Calculated properties

trigonal SnPtSSe3 (space group P3m1, No. 156)
functional: SCAN
density of states within about 0.4 eV of the Fermi level: 0.136 states/eV per atom

Ga3AlN4 (space group Pm)
functional: GW (G0W0 from PBE)
calculated band gap: 3.68 eV
experimental value: Al0.25Ga0.75N (alloy): optical gap 4.2 eV (film, nanostructure, 10 K, approximate absorption edge, waveguide layer in GaN quantum dot heterostructure, photoluminescence excitation)

Cs2PdI6 (space group I4/mmm), (100) surface, 4.4 Å film
functional: CHGNet 0.3.0+D3(BJ) (machine-learned potential)
surface energy: 0.18 J/m2

rhombohedral In2O3, neutral In vacancy, 30-atom cell
functional: PBEsol+D3
calculated widest gap near the Fermi level: 0.646 eV
calculated gap between filled and empty levels: 0.000 eV
experimental value: undoped In2O3 (corundum type, R-3c): band gap 3.0 eV (approximate)